{"formula": "GaTaTe4 (gallium tantalum telluride)", "sg": "P2/m", "xc": "DFT-LDA", "density of states N(E) averaged over approximately EF ± 0.4 eV [states/eV per atom]": 0.529}
{"formula": "hexagonal Mg2Ni", "xc": "LAK", "density of states N(E) averaged over approximately EF ± 0.4 eV [states/eV per atom]": 0.456}
{"formula": "W3NbGe2Si6", "sg": "C2/m", "xc": "DFT (PBE)", "density of states N(E) averaged over approximately EF ± 0.4 eV [states/eV per atom]": 0.240}
{"formula": "MgCuZn4O6 (magnesium copper zinc oxide)", "sg": "P3m1", "xc": "PBE+D3(BJ)", "remark": "doubtful", "density of states N(E) averaged over approximately EF ± 0.4 eV [states/eV per atom]": 0.244, "spin polarization near EF [%]": -33.43}
{"formula": "Ge5C7", "sg": "Cm", "case": "-2.25% biaxial strain in the (010) plane, other dimensions held", "xc": "DFT (PBEsol)", "density of states N(E) averaged over approximately EF ± 0.4 eV [states/eV per atom]": 0.158, "strain energy [meV atom⁻¹]": 7.732, "average in-plane stress (tensile positive) [GPa]": -4.822}
{"formula": "TaMoSn2S8 (tantalum molybdenum tin sulfide)", "sg": "Pmm2", "case": "+1% biaxial strain in the (010) plane, other dimensions held", "xc": "r2SCAN meta-GGA", "density of states N(E) averaged over approximately EF ± 0.4 eV [states/eV per atom]": 0.330}
{"formula": "W5GeSi9", "sg": "Imm2", "xc": "DFT (PBE)", "density of states N(E) averaged over approximately EF ± 0.4 eV [states/eV per atom]": 0.142}
{"formula": "Ti2TaNbSe8 (titanium tantalum niobium selenide)", "sg": "C2/m", "xc": "revPBE", "remark": "doubtful", "density of states N(E) averaged over approximately EF ± 0.4 eV [states/eV per atom]": 0.531}